Simulation summary

[r2SCAN] GeNb3(PO4)6 in R3, no. 146: P 3p electron count per atom (filled states) = 1.0, occupied P 3p band centre relative to the VBM = -8.68 eV, O 2p electron count per atom (filled states) = 4.8, occupied O 2p band centre relative to the VBM = -6.24 eV
[r2SCAN+rVV10] Sb4O5F2 in P21/c, no. 14: elastic modulus c46 = 0.8 GPa
[r2SCAN] Na2HfS3 in C2/m, no. 12: hole eff. mass (a direction) = 0.61 m0, b-axis hole effective mass = 0.81 m0, hole effective mass perpendicular to the ab plane = 5.2 m0
[r2SCAN+U] MgV2O4 in P1, no. 1: formation enthalpy = -2.6 eV per atom